formula, symmetry, method, R(450 nm) [%], R(550 nm) [%], R(633 nm) [%], R(650 nm) [%]
Pd8GeBi2, Immm, DFT-r2SCAN, 46, 55, 58, 58
LaPd2Zn5, Immm, DFT-r2SCAN, 64, 73, 77, 77
Zr2Be2Al, P4/mbm, DFT-r2SCAN, 54, 56, 57, 57
La2Rh3Cu, R-3m, DFT-r2SCAN, 51, 54, 61, 61
Zr8C3Sb2N3, P-3m1, DFT-r2SCAN, 44, 57, 62, 62
YbCmO4, R-3m, DFT-r2SCAN, 17, 25, 21, 21
Y6MgZn, I4/mmm, DFT-r2SCAN, 52, 46, 52, 52
Zr8Si, I4/mmm, DFT-r2SCAN, 54, 57, 60, 62
Nb4C2BiAs, P-6m2, DFT-r2SCAN, 50, 55, 56, 56
FeRh2Pt, I-4m2, DFT-r2SCAN, 71, 72, 73, 73
Rh3B, Cmcm, DFT-r2SCAN, 62, 67, 68, 68
ScIrGa4, Cmcm, DFT-r2SCAN, 56, 59, 59, 59
Ca4IrIn, C2/c, DFT-r2SCAN, 42, 53, 62, 62
Mg2HfZn9, R-3m, DFT-r2SCAN, 62, 61, 58, 59
V4Si2CN, P-3m1, DFT-r2SCAN, 45, 51, 53, 55
BaAu5, P6/mmm, DFT-r2SCAN, 44, 55, 61, 61